DFT results

the reaction H2* → 2 H* on Ru(0001) precovered with 1.3 cymene per nm², 1.59 nm² cell, cymene: p-cymene by rev-vdW-DF2 (remark: this method missed its lab check on clean surfaces' barriers; the top lies below the separated reactants or products) -> activation energy of the reverse reaction from the separately adsorbed products 0.79 eV, saddle-point energy with respect to the gaseous reactant -0.46 eV
amorphous In-Ga-Zn oxide (In:Ga:Zn = 2:2:1), O atom (neighbours Ga at 1.83 Å (which has 4 O), Zn at 1.99 Å (4 O), In at 2.18 Å (6 O)), defect-free, quenched sample 8 by HSE06 ΔSCF on r2SCAN geometries (remark: not checked against measurements; a learned potential made the glass) -> core-electron binding energy shift ΔCEBE of O 1s from the O mean in the defect-free film -0.72 eV
pristine W(110), bis(ethylcyclopentadienyl)ruthenium adsorbed on a full inhibitor layer of bis(dimethylamino)dimethylsilane (bound by SiMe2(NMe2)2 → SiC4H12N* + C2H6N*; 1.3 per nm²), less one molecule per cell,, 1.48 nm² supercell, gas pressure 10 Pa by transition-state theory on optB88-vdW//r2SCAN+rVV10 (remark: not checked against measurements; with estimated vibrations) -> lg θ_eq for molecular adsorption at 250 °C, with no reactions considered 0.0
silicon (100)-(2×1) with a single chlorine on each dimer atom, etch step (*Ge)(*Si)(*SiCl)SiCl → the surface without it + SiCl2(g) (SiCl2 leaving, with its neighbour's Cl; Ge in place of one of the site's Si neighbours), 1.18 nm^2 surface supercell by rev-vdW-DF2//r2SCAN+rVV10 (remark: r2SCAN+rVV10 missed its lab check on barriers; for the first to leave a perfect terrace) -> activation energy E_a 4.20 eV, activation energy of the reverse reaction, measured from the adsorbed products 0.12 eV, overall energy barrier, desorption included (largest energy rise from any state to any later state) 4.63 eV
an O vacancy near the interface of amorphous Al2O3 on β-Ga2O3(-201), 6.0 Å into the β-Ga2O3 from interface 2, at a site bonded to 4 Ga by TASK (remark: one site in one model; the same calculation in HSE06 missed its lab check) -> U_eff (q = +1) -1.77 eV
a free-standing (100) film of 2 cation layers cut from polar orthorhombic (Pca21) HfO2, polar axis c, bare by LDA on r2SCAN+rVV10 geometries (remark: not checked against measurements; the film left that phase as it relaxed, and what it became depends on the search) -> slab energy in excess of the bulk crystal divided by the total area of both surfaces 1.678 J/m², relative energy ΔE referenced to monoclinic P21/c bulk 1371.5 meV per cation, absolute vacuum-level difference between the two surfaces 0.00 eV
adsorbate-free Si(001)-2×1 with one P atom on the nearest crystallographically similar top site not bonded to the site, reaction Si2H6(g) → Si2H5* + H* (dissociative adsorption) at the two atoms of one dimer (bare Si and bare Si), periodic surface cell, 2.36 nm² by HSE06-D3(BJ)//r2SCAN+rVV10 (remark: r2SCAN+rVV10 missed its lab check on barriers) -> activation energy from the adsorbed state 0.26 eV, ΔE_TS with reactants at infinite separation as reference -0.58 eV, reverse activation energy 2.19 eV, E_a,overall (largest energy increase from any state to a later one) 0.26 eV
amorphous SiO2 with 4.1 OH per 100 Å² of surface, reaction O-H* + Hf(MeCp)2Me2 → O-Hf(MeCp)Me2* + MeCpH (Hf(MeCp)2Me2 = dimethylbis(methylcyclopentadienyl)hafnium), simulation cell cross-section 1.45 nm² by HSE06-D3(BJ)//r2SCAN+rVV10 (remark: r2SCAN+rVV10 missed its lab check on barriers; one patch of a glass that a learned potential made; the saddle may be that of another motion; the slab has a lower form) -> activation barrier from the adsorbed state 1.39 eV, ΔE‡ relative to the separated reactants 0.17 eV
a free-standing (11-20) film of 12 cation layers cut from wurtzite (P63mc) AlN, bare by one-shot HSE06 on r2SCAN+rVV10 orbitals and geometries (remark: not checked against measurements) -> E_surf (mean of both faces) 2.45 J/m², energy above the bulk wurtzite phase (P63mc) 340.5 meV per cation
CH2CHCH* → CH2CCH* + H* on Cu(111) by optB88-vdW//rev-vdW-DF2 (remark: the same calculation in rev-vdW-DF2 missed its lab check) -> activation barrier relative to the adsorbed reactant 1.26 eV
gaseous Hf(NH3)⁺, cation of: amminehafnium by ωB97M-V//ωB97X-D3(BJ) -> ground-state spin multiplicity (2S + 1) 2
MIM structure with a monoclinic HfO2(010) dielectric, TiN(001) electrodes and 3.7 × 10¹⁴ cm⁻² of excess O, added F atom (bonded to 5 Ti at 2.25 to 2.35 Å; in the electrode's outer plane) at F on N's site (in the electrode's outer plane) in a stack by LAK ΔSCF on r2SCAN geometries (remark: atoms' shifts narrowly missed their lab check; one small model of the interface; the oxide's binding energies are probably too high) -> F 1s binding energy relative to the Fermi level, calibrated to one measured line 686.18 eV
amorphous In-Ga-Zn oxide (In:Ga:Zn = 1:3:2), O atom (neighbours Ga at 1.82 Å (which has 4 O), Ga at 1.83 Å (4 O), Zn at 2.11 Å (4 O)), defect-free, quenched sample 2 by HSE06 ΔSCF on r2SCAN geometries (remark: not checked against measurements; a learned potential made the glass) -> core-electron binding energy shift ΔCEBE of O 1s from the O mean in the defect-free film -0.02 eV
m-ZrO2(-111) fluorinated to 18.0 F per nm², reaction Zr(acac)3* + F* + Hacac(g) → Zr(acac)4* + HF(g) at a top Zr atom (originally bonded to already come out onto the surface, 6.4 Å from its site, and has 6 F), surface: rebuilt, cell area: 1.33 nm² by ωB97M-V//r2SCAN+rVV10 (remark: not checked against measurements; a state may be metastable; crowded by its periodic images; includes a rearrangement of the surface; the surface has many rebuilt forms, and lower ones may exist; the surface is metastable, as it has a lower form) -> ligand-uptake reaction energy 0.61 eV
ZrO2:Sc (Pca2₁, 6.25% cation-site substitution, 1.56% of O sites vacant for charge balance), (111) film, -2% biaxial strain, one Zr30Sc2O63 SQS, lowest-barrier unconstrained switching path found, 32 f.u. by r2SCAN+rVV10 -> V_TS per cation 33.36 Å^3, calculated electronic band gap (at the transition state) 4.18 eV
wurtzite Al0.83Sc0.17N with La on 8.33% of the cation sites, stress-free, one quasi-random Al36Sc8La4N48 cell, single domain by DFT (r2SCAN) (remark: not checked against measurements) -> elastic stiffness constant C11 285 GPa, elastic stiffness constant C12 140 GPa, elastic stiffness constant C13 114 GPa, elastic stiffness constant C33 257 GPa, elastic stiffness constant C44 85 GPa